First-principles data

Task: estimate the r2SCAN result for diffusion of the Si self-interstitial along the coincidence interface of B20 CoSi(001) with Ti(0001) (matched at 6:15 surface cells, rotated by 0°, Ti strained by 3.4% and -0.5%) (remark: this method missed its lab check; an idealized interface; metastable, as the host can rebuild around the defect; the host has moments that may be an artifact; not relaxed in its magnetic state; the defect's lowest form includes an antisite, and might come apart; r2SCAN probably overstates its magnetism; the interface was relaxed in a higher electronic state).
Answer: segregation energy from the same defect in bulk CoSi (negative if bound) -5.92 eV